DFT results

## BaAlCuTe2Se (space group Cmc21)
PET-OMat-S (machine-learned potential) results
bulk modulus B: 19 GPa

## NiCuAl2 (space group Cmme)
PET-OMat-S (machine-learned potential) results
bulk modulus B: 133 GPa

## B3Al5As3P5 (space group R3m)
PET-MAD-S 1.6 (machine-learned potential) results
bulk modulus B: 93 GPa

## NiO2F (space group C2221)
PBEsol results
bulk modulus B: 100 GPa

## Co2WAl3 (space group P-4m2)
r²SCAN results
bulk modulus B: 153 GPa

## ScB4N5 (space group Imm2)
PET-MAD-S 1.6 (machine-learned potential) results
bulk modulus B: 275 GPa

## Cu2HgSiSTe3 (space group Cm)
PBEsol results
bulk modulus B: 59 GPa

## Hg2RhAl3 (space group R-3m), P = 10 GPa
r²SCAN results
bulk modulus B: 148 GPa

## LaMoO4 (space group I41/amd)
MACE-MPA-0 (machine-learned potential) results
bulk modulus B: 97 GPa

## YPdAu4 (space group F-43m)
PBEsol results
bulk modulus B: 148 GPa

## Hf4AuCu2Ga (space group R-3m)
PBEsol results
bulk modulus B: 144 GPa

## Nb5Pd2 (space group I4/mmm)
PBEsol results
bulk modulus B: 195 GPa